Calculated properties

gaseous RuCl2(CO)3, name: tricarbonyldichlororuthenium by ωB97X-D3(BJ) => Ru-Cl distance (center to ligand) 2.312 Å, shortest Ru-C distance (center to ligand) 1.828 Å, longest Ru-C distance (center to ligand) 1.927 Å, smallest C-Ru-C angle 90 degrees, largest C-Ru-C angle 97 degrees, smallest C-Ru-Cl angle 86 degrees